{"formula": "fluorinated monoclinic HfO2(-111), with 18.3 F per nm²", "case": "surface Hf atom (bonded to 4 F and 4 O; 2.2 Å below the adsorbate-free surface's top heavy atom) beside reacted AlMe3 (split into CH3Al (on F) and C2H6 (with no bond to the surface)), coverage 0.76 per nm²", "xc": "HSE06 ΔSCF on r2SCAN+rVV10 geometries", "remark": "its lab check passed, but had no case like this; the surface is metastable, as it has a lower form; its calibration, in a metal, may not carry over; other products may be lower; less sure, as electrons probably drifted into a level that the hole pulls down; less sure for a transition metal in a compound", "Hf 4f7/2 XPS binding energy referred to the vacuum level of the surface before adsorption and calibrated to a single measured peak [eV]": 24.86}